First-principles data

* MgTi₄O₈ [R-3m], +1.6% (0001) biaxial strain, out-of-plane dimension fixed: MACE-MPA-0 (machine-learned potential) E_strained − E_unstrained 6.118 meV per atom, average in-plane stress (tensile positive) 5.136 GPa
* A15 Nb₃Au, uniaxial strain ε = -3% along [111]: DFT (PBEsol) (remark: doubtful: the average over energy may be far from the value at the Fermi level itself, and can even change the other way) density of states within about 0.2 eV of the Fermi energy 1.340 states/eV per atom
* WMoTe4, sheet, +0.8% biaxial strain in its plane: DFT (r2SCAN) nearest-neighbor distance averaged over all atoms 2.732 Å, thickness between the outermost atoms 3.567 Å, min. W–1NN distance 2.731 Å, distance from W to its farthest first-shell neighbor 2.734 Å
* Sr2OCl2 [Cmmm]: DFT (PBE) mean atomic volume 24.9 Å³/atom
* cubic Li₃Bi: DFT (PBE) G_H 21.22 GPa, polycrystalline Young's modulus (Hill) 51.18 GPa, elastic stiffness c11 39.21 GPa, elastic stiffness c12 23.91 GPa, elastic stiffness c44 40.76 GPa
* La2ScAlO6 [P4/mmm]: PBE0 computed direct band gap 5.098 eV
* ScCuOS [Pmm2]: DFT (PBE) crystal density 4.329 g/cm³, nearest-neighbor distance averaged over all atoms 2.118 Å, unit-cell parameter a 3.742 Å, b lattice parameter 4.066 Å, unit-cell edge length c 3.947 Å, average distance from the S site to its 2 nearest neighbors 2.288 Å
* Si₅C₃Ge₂ [Imm2], pressurized to 1.5 GPa: DFT (PBE) mean atomic volume 14.8 Å³/atom
* Mg₃ZnCd₂S₃Se₃ [Cm], uniaxial strain ε = -1.5% along [010]: DFT (r2SCAN) computed E_g 2.23 eV
* TiCrN₂ [Fd-3m]: PET-OMat-S (machine-learned potential) G_H 111.1 GPa, polycrystalline Young's modulus (Hill) 286.4 GPa, frequency of the highest optical mode at Γ in the computed cell 575.7 cm-1, relative energy E_rel (reference: P4/mmm ordering) -0.350 meV per atom, Poisson's ratio (Voigt–Reuss–Hill average) 0.289, longitudinal sound velocity v_l (polycrystalline) 8.030 km/s
* cubic BaTiO₃: mBJ CBM effective mass 0.77 m_0 [measured: BaTiO3 (P4mm): electron mass 6.5 m_e (n-type)]
* Rb₃Co₂Ta₃O₁₂ [P-62m]: PBE+U heat of formation -2.56 eV per atom